{"formula": "InGaS3", "sg": "P61", "xc": "r2SCAN", "electron effective mass [electron masses]": 0.25}
{"formula": "MnFe2Ga", "sg": "P4/mmm", "xc": "HSE06", "density of states within about 0.2 eV of the Fermi level [states/eV per atom]": 0.351, "spin polarisation near the Fermi level [%]": -20.29, "largest spin moment on one atom [μB]": 3.929}